Calculated properties

transition-state theory on rev-vdW-DF2//r2SCAN+rVV10 (no better than guessing on published processes) run on clean Cu(111) compared with amorphous SiO2 with an OH density of 4.1 nm⁻², initial uptake of TiI4 with no inhibitor, under 10 Pa of precursor (remark: this method missed its lab check on sticking probabilities; first steps on ideal surfaces, not a film's selectivity; one patch of a glass that a learned potential made; the limits are for a further step that takes 1 s or no time; the slab has a lower form; this approach missed its lab check on selectivity; uptake on Cu(111) may be too high; uptake on SiO2 may be too low) finished: log10 uptake-rate ratio, Cu(111) over SiO2, at 550 °C (lower bound) = 1.0, upper limit of log10 of the uptake rate on Cu(111) over that on SiO2 at 550 °C = 4.1